{"formula": "Si(100)-2×1 surface saturated with H–Si–Si–OH dimers, all oriented the same way within a row", "case": "C atom (in a molecule with no bond to the surface; bonded to 3 H and Si; one of 3 alike) of intact adsorbed SiMe3(OMe), adsorption density 0.85 nm⁻²", "xc": "HSE06 ΔSCF on r²SCAN+rVV10 geometries", "remark": "its lab check passed, but had no case like this; the surface is metastable, as it has a lower form", "C 1s BE (vs. E_vac of the adsorbate-free surface, one-point calibration to experiment) [eV]": 289.51}